DFT results

Calculations on the ligand transfer F* + SiBr(CH3)3 → Br* + SiF(CH3)3, which hands Br to a top Li atom (originally bonded to 5 F) on LiF(100) surface (periodic surface cell, 1.18 nm² in area) with HSE06-D3(BJ)//r2SCAN+rVV10 (remark: r2SCAN+rVV10 missed its lab check on barriers; the product has a lower form) yield an overall activation energy with desorption included, taken as the largest climb from any state to a later one of 1.87 eV. Calculations on F out-diffusion at the N-terminated ε-TaN(10-11) surface (fluorine at 1.2 atoms per nm², moving from its lowest energy minimum at depths of 2.15 to 4.3 Å to its lowest at depths up to 2.15 Å) with RPBE on rescaled rev-vdW-DF2 geometries (remark: not checked against measurements; the saddle leads to a state with a displaced host atom) yield an overall energy barrier without zero-point correction of 2.16 eV. With BEEF-vdW on rescaled rev-vdW-DF2 geometries, we obtain for outward diffusion of H at the Rh(100) surface (the most weakly bound atom of an adsorbed layer of 10.4 H atoms/nm² (6 per cell), with the others left on the surface, from its most stable site 2.15 to 4.3 Å deep to that up to 2.15 Å deep) (remark: not checked against measurements; the saddle leads to a state with another adatom moved) an overall energy barrier without zero-point correction of 0.40 eV. With HSE06-D3(BJ)//r2SCAN+rVV10, we obtain for the reaction OH* + H2O2 → OOH* + H2O (surface group's replacement) on hydroxylated β-Ga2O3(010), with 5.8 terminal OH and 5.8 bridging OH per nm² (1.37 nm² cell) (remark: not checked against measurements; the path ends above the lowest product, and the step's own rise may be far lower) an overall reaction barrier, maximum energy rise from any state to a subsequent state, including product desorption of 1.34 eV.